Computed values

* MgO (Fm-3m), Sc on Mg's site next to a vacancy of O, charge 0, spin 1/2, about C2v symmetry, nucleus: O with 5 Mg at 2.07 to 2.11 Å and 1 Sc at 2.25 Å, 2.25 Å from the atom with the most spin: r2SCAN on HSE06 geometries quadrupolar coupling constant χ of oxygen-17 -0.33 MHz, atomic spin population (Voronoi partitioning) 0.018 electrons
* m-HfO₂, Ag_{Hf}, charge +2, spin 1/2, about C1 symmetry, nucleus: O with 3 Hf at 2.06 to 2.11 Å, 2.61 Å from the atom with the most spin: r2SCAN on HSE06 geometries quadrupolar coupling constant χ of oxygen-17 -1.26 MHz, atomic spin population (Voronoi partitioning) 0.118 electrons
* corundum (Al₂O₃), nearest-neighbor C_{Al}–Y_{Al} pair, charge 0, spin 1/2, about C1 symmetry, nucleus: O with 4 Al at 1.84 to 1.97 Å, 2.54 Å from the atom with the most spin: r2SCAN on HSE06 geometries quadrupolar coupling constant χ of oxygen-17 2.75 MHz, atomic spin population (Voronoi partitioning) 0.018 electrons
* monoclinic ZrO₂, Y_{Zr}, charge 0, spin 1/2, about C1 symmetry, nucleus: O with 3 Zr at 2.06 to 2.18 Å, 2.68 Å from the atom with the most spin: PBEsol on HSE06 geometries (remark: a lower, rearranged state exists; the sign means little, as η is near 1) quadrupolar coupling constant χ of oxygen-17 1.09 MHz
* monoclinic Ga₂O₃, W_{Ga}, charge +1, spin 1, on the Ga site with 6 O at a mean 2.00 Å, about C1 symmetry, nucleus: O with 2 Ga at 1.84 to 1.95 Å and 1 W at 2.04 Å, 2.04 Å from the atom with the most spin: r2SCAN on HSE06 geometries quadrupolar coupling constant χ of oxygen-17 4.68 MHz, atomic spin population (Voronoi partitioning) 0.106 electrons